Simulation summary

Task: estimate the RPBE at r2SCAN's lattice result for the Si-vacancy pair (Si_{C}–V_{C}) in 4H-carborundum (4H polytype, charge +1, C1 symmetry).
Answer: average Si–Si bond length over 4 bonds to the defect Si 2.190 angstrom